compound & system & functional & remark & result \\
\hline
nitrogen incorporated in place of oxygen in a low-density amorphous InGaZnO4 network (mass density 5.24 g/cm³) & at an O site originally bonded to Ga at 1.82 Å, In at 2.15 Å, In at 2.19 Å & HSE06 (relaxed in HSE06) & a learned potential made the glass; not checked against measurements, and a related check on crystals missed; one site in one model & effective correlation energy U_eff 0.97 eV \\
C_Si near the interface of SiO2 with the polar (0001) and (000-1) faces of 4H-SiC & 1.4 Å into the 4H-SiC from interface 2, the C face, (000-1), of 4H-SiC against SiO2, at a site bonded to 4 C & r2SCAN & one site in one model; the same calculation in HSE06 missed its lab check & effective electron correlation energy, U_eff, of the defect in charge state 0 3.28 eV \\